ZnBiCs$_{4}$Cl$_{3}$ (P3m1) / r²SCAN+rVV10 / net magnetic moment μ 0.00 μB/atom
Co$_{2}$CuO$_{4}$ (R3m) / DFT (r2SCAN) / net magnetic moment μ 0.00 μB/atom
AlNi$_{3}$LiO$_{5}$ (Cm) / DFT (r2SCAN) / net magnetic moment μ 0.00 μB/atom
MgCsSb (P4/nmm) / r²SCANh / net magnetic moment μ 0.00 μB/atom
ordered Mg$_{0.8}$Zn$_{0.2}$Zr (P4mm) / DFT (r2SCAN) / net magnetic moment μ 0.02 μB/atom
Co$_{2}$YB$_{6}$ (Cmmm) / DFT (PBE) / net magnetic moment μ 0.00 μB/atom
SnGa$_{2}$Se$_{3}$ (P3m1) / r²SCAN+rVV10 / net magnetic moment μ 0.00 μB/atom
TiCoGe (F-43m) / DFT (r2SCAN) (remark: the magnetic order is undecided) / net magnetic moment μ 0.33 μB/atom
Mn$_{7}$TeO$_{12}$ (R$\bar{3}$) / DFT (r2SCAN) (remark: the magnetic order is undecided) / net magnetic moment μ 1.25 μB/atom
Ni$_{7}$Mg$_{3}$B$_{2}$ (R$\bar{3}$m) / DFT (r2SCAN) / net magnetic moment μ 0.00 μB/atom
TlLiS$_{2}$ (I$\bar{4}$2d) / DFT (PBE) / net magnetic moment μ 0.00 μB/atom
AgScSe4Ti (Imma) / r²SCAN+rVV10 / net magnetic moment μ 0.00 μB/atom
Mn$_{2}$OCl$_{2}$ (P$\bar{3}$m1) / DFT (r2SCAN) / net magnetic moment μ 0.00 μB/atom
YFeCoH6 (R3m) / DFT (r2SCAN) / net magnetic moment μ 0.00 μB/atom
PbCO$_{3}$ (R3m) / r²SCAN+rVV10 / net magnetic moment μ 0.00 μB/atom
CuPaO3 (C2/m) / DFT (r2SCAN) / net magnetic moment μ 0.00 μB/atom